Simulation summary

compound  method  remark  result
P-3m1 TiTe2(0001) on I41/a NbO2(101)  r²SCAN+rVV10  this method failed a lab check: work of separation  work per unit area to separate the interface into two free surfaces 0.644 J m-2
P-3m1 MgCl2(0001) on P-4m2 InGaSb2(112) [zincblende (110)]  r²SCAN+rVV10  -  work per unit area to separate the interface into two free surfaces 0.141 J m-2; d_min (film–substrate) 3.75 Å; interfacial dipole -0.0632 eV
Fm-3m Pd(100) on P6/mmm SrPd5(10-10), lattice match 3  r²SCAN+rVV10  -  work per unit area to separate the interface into two free surfaces 3.06 J m-2; d_min (film–substrate) 2.55 Å; work function of the film minus that of the substrate -0.117 eV
Cmcm ZrSi2(010) on P63/mcm Ti5Si3(0001), lattice match 4  r²SCAN+rVV10  -  work per unit area to separate the interface into two free surfaces 4.00 J m-2; d_min (film–substrate) 2.39 Å; work function of the film minus that of the substrate 1.83 eV